Sr2La2Mg2TaSbO12 in R3; DFT-HSE06; volume 12.6 Å³ per atom